First-principles data

Task: estimate the MS0 result for rutile nickel dioxide (remark: doubtful: it includes the strain energy of another functional's geometry).
Answer: energy relative to the P-3m1 structure 122.5 meV/atom

Q: What does r2SCAN+D3(BJ) give for magnesium telluride (MgTe) (F-43m, #216)?
A: The energy relative to the P-3m1 structure is -67.09 meV/atom.

Task: estimate the vdW-DF3-opt1 result for MoCoGaC (P6_3mc, #186) (remark: doubtful: it includes the strain energy of another functional's geometry).
Answer: energy relative to the P-3m1 structure -12.70 meV/atom